{"compound": "Lu2Mn3Si5", "space_group": "P4/mnc", "system": "j: 0.9, double counting: fixed, kelvin: 600", "method": "PBEsol+DMFT at 600 K with J = 0.9 eV and a fixed double counting", "magnetic-ion share of the DMFT DOS at the gap edge where that share is smaller (0 if gapless or if a wide band sets the gap) [%]": 0.0}
{"compound": "orthorhombic YMnO3", "space_group": "Pnma", "method": "r2SCAN+U+rVV10", "theoretical density [g/cm³]": 5.65, "energy above the convex hull of competing phases [meV/atom]": -50, "experimental value": "YMnO3 (hexagonal, P63cm): density = 5.14 g/cm³ (single crystal)"}
{"compound": "orthorhombic BaCuScTeS₂", "space_group": "#63", "method": "r2SCAN", "total magnetic moment per atom [μ_B/atom]": 0.00}
{"compound": "MgAu2In", "space_group": "Fm-3m", "method": "r2SCAN", "cell volume per atom [Å³ per atom]": 18.6}
{"compound": "Cr3TeCl7", "space_group": "P3m1", "method": "r2SCAN+rVV10", "largest atom-resolved magnetic moment [μB]": 2.82, "magnetization [T]": 0.00, "E(lowest non-FM order) − E(FM) [meV per magnetic atom]": -4.2}
{"compound": "Fe3RuSi4", "space_group": "Im-3m", "method": "r2SCAN", "cell volume per atom [Å³ per atom]": 10.8}
{"compound": "SrNi12B6", "space_group": "R-3m", "method": "PBE", "total magnetic moment per atom [μ_B/atom]": 0.00}
{"compound": "orthorhombic Ta₄BeB₇", "space_group": "#35", "method": "r2SCAN", "cell volume per atom [Å³ per atom]": 9.3}